Calculated properties

scheelite-type ZrGeO4(001)/cubic SrSe(100) stack; r²SCAN+rVV10; work of separation 0.54 J/m^2; smallest cross-interface atomic separation 2.45 angstrom; interface dipole barrier 0.75 eV
I-42m Cu2WS4(001) on Pm-3m Rb3AuO(100); r²SCAN+rVV10; work of separation 0.66 J/m^2; smallest cross-interface atomic separation 1.65 angstrom; interface dipole barrier 3.06 eV
Fm-3m LaSe(100) on I4/mmm Ba2HfS4(001); r²SCAN+rVV10 (remark: this method failed a lab check: work of separation); work of separation 0.72 J/m^2
Co(0001) on Ru-terminated RuSi(111); r²SCAN+rVV10 (remark: this method failed its lab check); work of separation 3.58 J/m^2; adhesion energy Wad (capped at twice the metal's surface energy) 3.58 J/m^2; Young's contact angle 66 degrees
orthorhombic PtSi(101)/rhombohedral Sb2Te3(0001) stack; r²SCAN+rVV10 (remark: this method failed a lab check: work of separation); work of separation 0.80 J/m^2
tetragonal AlInP2(100) [zincblende (110)]/tetragonal AlGaAs2(100) [zincblende (110)] stack; r²SCAN+rVV10; work of separation 2.14 J/m^2; min. cross-interface atomic distance 2.36 angstrom; interface dipole potential step 0.08 eV
rhombohedral ZnPdF6(01-12)/rhombohedral Ga2O3(01-12) stack; r²SCAN+rVV10; work of separation 1.01 J/m^2; smallest cross-interface atomic separation 1.88 angstrom; interface dipole barrier 2.23 eV
trigonal SrZn2As2(0001)/c-BN(110) stack; r²SCAN+rVV10; work of separation 0.74 J/m^2; smallest cross-interface atomic separation 2.13 angstrom; interface dipole barrier 0.16 eV